Simulation summary

FeCN2 (P63/mmc), (11-20) surface, 7.6 Å film by PBEsol (remark: not the ground state) => work function 4.49 eV
Ga3Al3SbP2As3 (Cm, monoclinic) by LDA => formation energy -0.38 eV per atom
Hf-Zr-Au-Ag compound HfZrAuAg (P4mm, tetragonal), V_Hf (q = 0) center, calculated in a cell of 32 atoms by r2SCAN => mean outward displacement of first-shell atoms from the defect site -0.063 Å, maximum change in position of a host atom 0.195 Å
sodium magnesium aluminum fluoride Na2MgAlF7 (Imma, orthorhombic), Cl_F center (next to 1 Al), site fraction 1/28 by r2SCAN => substitution energy 2.62 eV
Na2CN2 (C2/m), (100) surface, 7.1 Å film by r2SCAN => E_surf 0.69 J/m^2
copper chromium sulfide Cu2CrS4 (P-42m, tetragonal), free-standing 2D crystal, N = 3 layers by r2SCAN+rVV10 => cleaving energy 0.34 J/m^2
Ga4NP2As (P3m1), neutral Ga-on-As antisite, 32-atom cell, from the pure elements by PBEsol => formation energy E_f 1.20 eV
Ir-Rh compound Ir3Rh (P6_3/mmc, hexagonal), (0001) surface plane, film thickness 6.6 Å by LDA => density of states within about 0.2 eV of the Fermi energy 1.776 states/eV per atom
tantalum palladium telluride TaPd6Te (P4/mmm, tetragonal), C_i (q = 0) center, 32 atoms per supercell, pure elements as reference by HSE06 (remark: doubtful: it includes the strain energy of another functional's geometry) => formation energy E_f 2.62 eV
Sc-Ag-Al compound ScAg3Al2 (P6_3/mmc, hexagonal) by HISS => density of states within about 0.4 eV of the Fermi energy 0.334 states/eV per atom
scandium copper selenide Sc2CuSe (Cmcm, orthorhombic), (010) surface plane, film thickness 10.5 Å by PBEsol => density of states within about 0.2 eV of the Fermi energy 0.830 states/eV per atom
Nb2WMoSe8 (P-6m2), neutral W-on-Nb antisite, 36-atom cell by r2SCAN+D3(BJ) => density of states within about 0.4 eV of the Fermi energy 0.367 states/eV per atom
YSb4Te7 (P-3m1, trigonal), H_i (q = 0) center, calculated in a cell of 36 atoms by MS0 => density of states within about 0.4 eV of the Fermi energy 0.324 states/eV per atom
PbSnSe2 (R3m), sheet, 3 layers by LDA (remark: doubtful) => work function 5.59 eV
tantalum niobium tungsten sulfide TaNbW2S8 (P-6m2, hexagonal), N_S center (site 2 of 4), site fraction 1/24 by r2SCAN+D3(BJ) => density of states within about 0.4 eV of the Fermi energy 0.380 states/eV per atom
indium aluminum antimonide InAl4Sb5 (Imm2, orthorhombic) by GW (G₀W₀@r2SCAN) => threshold energy for strong absorption (10 per micrometer) 2.528 eV, reflectance at 589 nm 34.87 %, real refractive index (589 nm) 3.882, imaginary refractive index (589 nm) 0.087, real refractive index (193 nm) 0.938, imaginary refractive index (193 nm) 2.455
Ba-Mg-Ag-In compound BaMgAg2In2 (P-3m1, trigonal), Pb_In center, 12.5% Pb substitution by PBEsol => density of states within about 0.4 eV of the Fermi energy 0.501 states/eV per atom
titanium germanide Ti3Ge2 (P4/mbm, tetragonal), V_Ti (q = 0) center (4-fold site), supercell of 30 atoms, under germanium-rich conditions by r2SCAN => formation energy E_f 1.73 eV
L12 NbIr3, Fe_Nb center, site fraction 1/8 by SevenNet-l3i5 (machine-learned potential) => substitution energy 2.11 eV
nickel silicide NiSi (Pmmn, orthorhombic), (100) surface plane, film thickness 5.9 Å by LDA => density of states within about 0.2 eV of the Fermi energy 0.375 states/eV per atom
strontium indium gallium sulfide Sr2InGa3S8 (P222, orthorhombic) by PET-MAD-S 1.6 (machine-learned potential) => formation energy -1.34 eV per atom
hafnium tin oxide HfSnO4, film with its surfaces parallel to the (001) planes, about 10 Å thick, orientation given in the ordered crystal's axes, with sulfur in place of the outermost oxygen by rev-vdW-DF2 => E_vac − E_VBM 6.95 eV
Cr-Pd-Ga compound CrPd14Ga (P4/mmm, tetragonal) by r2SCAN => unit-cell parameter a 5.511 Å, c-axis lattice parameter 7.797 Å
ZrTiSi2O8 (I-4m2, tetragonal) by HSEsol => threshold energy for strong absorption (10 per micrometer) 4.648 eV, reflectance at 589 nm 11.89 %, real refractive index (589 nm) 2.053, imaginary refractive index (589 nm) 0.000, real refractive index (193 nm) 2.064, imaginary refractive index (193 nm) 0.740